r2SCAN-D4/SMD//B3LYP-D4 run on Si–N bond cleavage in SiH₂(NH₂)-NHSiH₃ (a cluster model of H-rich nitride or polysilazane) by OH⁻ in aqueous solution, 3 additional explicit H₂O, etchant at 1 mol L⁻¹, alternative pathway (associative) rather than the lowest found (remark: this method missed its lab check; ωB97M-V's Si-N barriers are far below those from measured etch rates) finished: free energy of activation ΔG_act (25 °C, max. rise from reactants or any prior minimum) = 44.0 kJ mol⁻¹
r²SCAN run on wurtzite AlN alloyed with Y at 16.7% of the cation sites, (0001)-oriented film at +2% epitaxial strain, biaxial, one Al₄₀Y₈N₄₈ special quasirandom structure, uniform switching through the hexagonal layered (h-BN-type) phase (remark: the same calculation in r2SCAN+rVV10 missed its lab check; real films switch at far lower fields) finished: E_c,int from the path's maximum slope, forward direction = 26.0 MV/cm, intrinsic coercive field from the maximum slope of the switching path, backward = 25.8 MV/cm
r2SCAN+rVV10 run on clean W(110) surface, C atom (in C2H6N; bonded to 3 H and N; one of 4 alike) of reacted Sn(NMe2)4 (split into C4H12N2Sn (on W) and 2 × C2H6N (on W)), surface concentration Γ = 0.88 nm⁻² (remark: other products may be lower) finished: d(C–H) = 1.10 Å, d(C–N) = 1.47 Å, Δz above the uppermost heavy atom of the adsorbate-free surface = 2.8 Å
LAK run on O interstitial in a Ti₃AlC(001)/monoclinic HfO₂(001)/Ti₃AlC(001) stack, 1.9 Å from the outermost electrode layer at interface 1, areal density 7.5×10¹³ cm⁻² (remark: one site in one model; not checked against measurements) finished: formation energy at the Fermi energy of the electrode, using the O₂ molecule as the chemical potential reference = -5.55 eV
HSE06 on r2SCAN geometries run on amorphous In-Zn-O with In:Zn = 1:3, O atom (bonded to 4 Zn; 3.83 Å from the defect) at an O vacancy (charge 0; the missing O was bonded to 1 In and 3 Zn; nearest metals In at 1.7 Å, Zn at 1.8 Å, Zn at 1.9 Å, Zn at 2.3 Å and Zn at 3.4 Å) (remark: such values missed their lab check; a learned potential made the glass) finished: nuclear quadrupole coupling constant C_Q of ¹⁷O = 3.54 MHz
rev-vdW-DF2//r2SCAN+rVV10 run on hydroxylated monoclinic ZrO₂(1̄11) surface with a bridging OH density of 4.5 nm⁻², reaction O-H* + O-Hf(NEtMe)3* → (O)2Hf(NEtMe)2* + HNEtMe (later ligand exchange; following O-H* + Hf(NEtMe)4 → O-Hf(NEtMe)3* + HNEtMe; the grafted Hf is bonded to two O of the surface), lateral cell area of 1.33 nm² (remark: r2SCAN+rVV10 missed its lab check on barriers; other bonds change too) finished: overall energy barrier including desorption (largest rise from any state to a later one) = 1.21 eV
RPBE on r2SCAN+rVV10 geometries run on a shorted capacitor of wurtzite GaN (0001) between MoSi2(110) electrodes, 8 cation planes thick, tetragonal MoSi2 strained to fit the film, single domain (remark: not checked against measurements; the electrode is strained by up to 5.8%; an electrode reconstructed; an interface reacted) finished: E_⊥ in the film (normal to the film plane, negative if opposing P) = 3.2 MV/cm
PBEsol run on Ca₂ZrO₄ (Ruddlesden-Popper), (001) film at +2% biaxial strain, space group Pbca, the ideal Ruddlesden-Popper cell's axes a ≤ b, single domain at 0 K and fixed strain (remark: not checked against measurements) finished: Tr(ε_static)/3 = 25.9, out-of-plane static dielectric constant = 14.4, total (electronic + ionic) dielectric constant along a = 31.7, static κ along the b axis = 31.7, zero-frequency relative permittivity for E ∥ c = 14.4